Computed values

Q: What does r²SCAN give for intermetallic YbNi in No. 62?
A: The mean Bader basin volume (Yb) is 17.7 Å³ and the mean Bader basin volume (Ni) is 21.6 Å³.

Q: What does r²SCAN give for intermetallic Sr₂Pt₃CuAl₄ in No. 115?
A: The mean Bader basin volume (Sr) is 17.8 Å³, the mean Bader basin volume (Pt) is 35.0 Å³, the mean Bader basin volume (Cu) is 20.4 Å³ and the mean Bader basin volume (Al) is 8.8 Å³.

Task: estimate the r²SCAN result for the zinc palladium rhodium oxide ZnPdRh₂O₆ in No. 65.
Answer: mean Bader basin volume (Zn) 9.9 Å³, mean Bader basin volume (Pd) 14.6 Å³, mean Bader basin volume (Rh) 11.3 Å³ and mean Bader basin volume (O) 10.4 Å³

Q: What does r²SCAN give for Ti3MoSn2 in Cmmm?
A: The mean Bader basin volume (Ti) is 11.9 Å³, the mean Bader basin volume (Mo) is 21.9 Å³ and the mean Bader basin volume (Sn) is 24.5 Å³.

Q: What does r²SCAN give for intermetallic CrMn₂Ir in No. 123?
A: The mean Bader basin volume (Cr) is 12.1 Å³, the mean Bader basin volume (Mn) is 11.4 Å³ and the mean Bader basin volume (Ir) is 21.1 Å³.

Task: estimate the r²SCAN result for delafossite CuGaO₂.
Answer: mean Bader basin volume (Cu) 14.2 Å³, mean Bader basin volume (Ga) 6.9 Å³ and mean Bader basin volume (O) 11.2 Å³

Task: estimate the r²SCAN result for intermetallic RbHg₂ in No. 74.
Answer: mean Bader basin volume (Rb) 29.8 Å³ and mean Bader basin volume (Hg) 37.2 Å³

Task: estimate the r²SCAN result for intermetallic Ca₂IrGa₆ in No. 12.
Answer: mean Bader basin volume (Ca) 13.5 Å³, mean Bader basin volume (Ir) 25.9 Å³ and mean Bader basin volume (Ga) 19.1 Å³

Task: estimate the r²SCAN result for TbCu2In in Fm-3m.
Answer: mean Bader basin volume (Tb) 16.4 Å³, mean Bader basin volume (Cu) 17.0 Å³ and mean Bader basin volume (In) 21.3 Å³

Task: estimate the r2SCAN+rVV10 result for BaLaAuTe3 in Pnma.
Answer: mean Bader basin volume (Ba) 28.5 Å³, mean Bader basin volume (La) 22.8 Å³, mean Bader basin volume (Au) 26.9 Å³ and mean Bader basin volume (Te) 41.2 Å³

Q: What does r²SCAN give for the nickel palladium arsenide NiPdAs₄ in No. 14?
A: The mean Bader basin volume (Ni) is 11.9 Å³, the mean Bader basin volume (Pd) is 16.6 Å³ and the mean Bader basin volume (As) is 18.5 Å³.

Task: estimate the r²SCAN result for Ba2UOsO8 in P-1.
Answer: mean Bader basin volume (Ba) 25.8 Å³, mean Bader basin volume (U) 15.0 Å³, mean Bader basin volume (Os) 10.2 Å³ and mean Bader basin volume (O) 16.2 Å³